Computed values

With HSE06, we obtain for the (100) facet of Sc2Se3 (P21/m, #11) (13.0 Å slab) a mean distance to the nearest neighbour of 2.602 Å, a distance between the film's outermost nuclei of 13.24 Å and a shortest distance between two atoms of 2.486 Å.

Calculations on F substituting for O (4-fold site) in KCrS2O8 (P-3) (1 in 24) with r²SCAN yield a lattice constant a of 4.858 Å, a lattice constant c of 7.870 Å, a mean distance from the doped site to its nearest neighbour of 1.608 Å and a change in volume per atom of 1.800 %.

With r²SCAN, we obtain for the (001) surface of TaAsTe (Immm) (19.3 Å film) a surface energy of 1.16 J/m2.

With HSE06, we obtain for the neutral V_Ge defect in Sr4GeS5 (I4, #79) (40-atom simulation cell) a mean outward shift of the defect site's first shell of neighbours of 1.122 Å and a largest shift of a host atom of 1.122 Å.

Calculations on the (110) surface of CePtBi (F-43m) (9.6 Å film) with PBEsol yield a density of states within about 0.2 eV of the Fermi level of 2.934 states/eV per atom, a spin polarisation near the Fermi level of 84.71 % and a largest spin moment on one atom of 0.852 μB.

Calculations on Ta3Nb4 (I4/mmm) with PBEsol yield a lowest optical phonon at the zone centre (negative if imaginary) of 38.78 cm⁻¹.

Calculations on a 2D sheet of InSbS4 (P2/m, #10) (1 monolayer) with LDA yield an electron affinity of 6.11 eV.

With LDA, we obtain for the neutral V_Pd defect (next to 4 Nb and 8 Pd) in NbPd6Cu (P4/mmm, #123) (32-atom simulation cell) a density of states within about 0.4 eV of the Fermi level of 0.740 states/eV per atom.